LAK on r²SCAN geometries predicts that an In atom (neighbours O at 2.07, 2.14, 2.24, 2.24, 2.26 and 2.33 Å; nearest metal In at 3.20 Å; 5.22 Å from the defect) at an O vacancy (charge +1; the missing O was bonded to 3 In; nearest metals In at 2.0 Å, In at 2.1 Å, In at 2.5 Å, In at 3.4 Å and In at 3.7 Å) in In$_{2}$O$_{3}$ in the amorphous phase (remark: not checked against measurements; a learned potential made the glass; the isotropic part lacks core polarization; this form is never the stable one in HSE06) has a ¹¹⁵In Fermi contact hyperfine coupling of 48.0 MHz, a smallest-magnitude principal value of the ¹¹⁵In hyperfine tensor of 46.1 MHz, a principal hyperfine parameter A$_{ii}$ of ¹¹⁵In (second largest in magnitude) of 46.3 MHz and a principal value of A(¹¹⁵In) with the largest magnitude of 51.6 MHz.
LAK on r²SCAN geometries predicts that the Ia-3 phase of In$_{2}$O$_{3}$ with lutetium incorporated at 3.12% of its indium sites (9.5×10²⁰ dopants per cm³) (neutral dopant in a periodic supercell, site coordinated by 6 O, undoped r2SCAN lattice parameters, site symmetry 2, without SOC) (remark: not checked against measurements; another form is close in energy, and other methods may prefer it) has an impurity potential seen by electrons 1.21 eV from E$_{C}$ at a crystal momentum transfer of 0.62 Å⁻¹ (rms matrix element × V$_{cell}$) of 44 eV Å³.
optB88-vdW//r²SCAN+rVV10 predicts that MoOCl4 adsorbed on a full inhibitor layer of acetylacetone (enol) (bound by Hacac → C5H7O2* + ½ H2; 2.7 per nm²) on bare W(110) (1.48 nm² cell) (remark: not checked against measurements; the adsorbed precursor is ionized, so this holds only at about one per cell) has an energy of molecular adsorption, with negative values meaning bound of -1.69 eV.
r²SCAN+rVV10 predicts that a metal-ferroelectric-metal stack of (001)-oriented P4mm KNbO$_{3}$ and Ir(001) electrodes at zero bias (17 cation planes thick, ending in KO, fcc Ir strained to fit the film, abrupt single-domain model, planes counted from the interface that the polarization points away from) (remark: not checked against measurements) has an out-of-plane polar offset Δz(cation–anion) at cation plane 1 of 0.46 Å, an out-of-plane polar offset Δz(cation–anion) at cation plane 2 of 0.07 Å, an out-of-plane polar offset Δz(cation–anion) at cation plane 3 of 0.11 Å, an out-of-plane polar offset Δz(cation–anion) at cation plane 4 of 0.13 Å, an out-of-plane polar offset Δz(cation–anion) at cation plane 5 of 0.08 Å and an out-of-plane polar offset Δz(cation–anion) at cation plane 6 of 0.13 Å.
TASK gives interstitial H near the interface of amorphous ZrO2 on amorphous SiO2 (4.6 Å into the amorphous ZrO2 from interface 1, bonded to 1 O at charge +1, bonded to 3 Zr at charge -1) (remark: one site in one model; the H stays a proton, with its electrons on the stack's own atoms; its depth differs with its charge; the same calculation in HSE06 missed its lab check) a U_eff (q = 0) of -2.97 eV.
HSE06 predicts that polar orthorhombic (Pca21) Hf0.75Zr0.25O2 with Ga on 6.25% of the cation sites and compensating vacancies on 1.56% of the O sites (stress-free, one quasi-random Hf23Zr7Ga2O63 cell, single domain, axis 1 the long one and 3 along the polarization as counted from fluorite) (remark: not checked against measurements) has an elastic modulus C11 of 315 GPa, an elastic modulus C22 of 396 GPa, an elastic modulus C33 of 405 GPa, an elastic modulus C23 of 130 GPa, an elastic modulus C13 of 91 GPa and an elastic modulus C12 of 119 GPa.
CCSD(T)//ωB97X-D3(BJ) gives the unimolecular decomposition of RuClBr(g) to RuBr(g) and Cl(g) (remark: not checked against measurements) a ΔE$_{diss}$(0 K) of 3.95 eV.
ωB97M-V/SMD//B3LYP-D4 gives [BF$_{2}$(OH)$_{2}$]⁻ + HF → [BF$_{3}$(OH)]⁻ + H$_{2}$O (in water) (undissociated species, c = 1 mol/L, pure H2O as implicit solvent only) (remark: ωB97M-V favors borates' fluorination far too much, to judge by measurements; the continuum hydrates HF too weakly) a reaction free energy at 25 °C of -51.0 kJ mol⁻¹ and an electronic reaction energy of -58.6 kJ mol⁻¹.
r²SCAN-D4//ωB97X-D3(BJ) gives the gas-phase dissociative electron attachment e⁻ + SnH3(NHMe) → SnH2(NHMe)⁻ + H (remark: not checked against measurements) a thermodynamic energy threshold E$_{thr}$ at 0 K of 1.13 eV.
transition-state theory on HSE06-D3(BJ)//r²SCAN+rVV10 gives tetrakis(ethylmethylamido)hafnium adsorbed on a full inhibitor layer of acetylacetone (enol) (bound by Hacac + OH* → C5H7O2* + H2O; 3.3 per nm²) on amorphous HfO$_{2}$ with 6.7 OH/nm² (surface cell area 1.19 nm², p = 10 Pa) (remark: not checked against measurements; crowded by its periodic images; one patch of a glass that a learned potential made; with estimated vibrations) a log10 of the equilibrium fractional coverage of the molecular (non-dissociated) precursor state at 250 °C, ignoring its reactions of -9.5.
r²SCAN gives a single Al impurity in carbon-doped silicon oxide (SiCOH) with 25% CH$_{2}$ bridging (charge state +1, averaged over the lowest-energy site in each cell) (remark: the glass is a bond-switching model) a Q$_{B}$(Al) of 2.43 e and a total magnetic moment of 0 μ_B.
scalar-relativistic Hartree-Fock predicts that an isolated pair of neutral Sn and Pb atoms (lowest electronic state found, relative to the separate atoms) (remark: not checked against measurements) has an interaction energy ΔE$_{int}$ at 0.4 Å of 8885.7 eV, an interaction energy ΔE$_{int}$ at 0.45 Å of 6238.4 eV, an interaction energy ΔE$_{int}$ at 0.5 Å of 4538.5 eV, an interaction energy ΔE$_{int}$ at 0.6 Å of 2570.2 eV, an interaction energy ΔE$_{int}$ at 0.7 Å of 1500.4 eV and an interaction energy ΔE$_{int}$ at 0.8 Å of 905.8 eV.
HSE06 on r²SCAN geometries gives an In atom (bonded to 6 O at 2.12 to 2.27 Å) in amorphous In-Ga-Zn oxide (In:Ga:Zn = 1:1:2) (defect-free, quenched sample 5) (remark: such values missed their lab check, which had only other elements; a learned potential made the glass; the sign means little, as η is near 1) a ¹¹⁵In NQCC (C_Q) of -212 MHz.
a mean-field microkinetic model on optB88-vdW//rev-vdW-DF2 (worse than guessing on published processes) predicts that thermal ALD of Ir on Ir(111) from Ir(CH2CHCHCH2)Cp, then O2 (doses: 10 Pa for 2 s then 100 Pa for 10 s, with 5 s purges) (remark: this model missed its lab check; the model has no sink for the precursor's carbon, so any that stays limits growth; no sign that the precursor is stable; near this end, the outcome rests on a by-product's vapour pressure, which is very unsure) has a maximum ALD window temperature in a 50–400 °C scan of 375 °C.
detailed balance with unit sticking on rev-vdW-DF2 predicts that iPr-dad adsorbed on Al/Ni-terminated NiAl(110) (iPr-dad: 1,4-diisopropyl-1,4-diazabutadiene) (remark: this method missed its lab check on binding energies) has a log10(k$_{des}$/s⁻¹) at 200 °C of -2.9, a log10(k$_{des}$/s⁻¹) at 300 °C of 1.0 and a log10(k$_{des}$/s⁻¹) at 400 °C of 3.7.
LDA on PBEsol geometries gives random substitution of platinum by silicon in Pt$_{2}$Si in I4/mmm (defect-to-lattice-site ratio 6.1:100, corresponding to 9% of the platinum positions) (remark: even the perfect host changes shape in PBEsol, so it may not keep this structure; many defects may have changed form on relaxing; a cell changed shape, which a film might not allow) a Fermi-level DOS per atom of 0.35 states/(eV atom).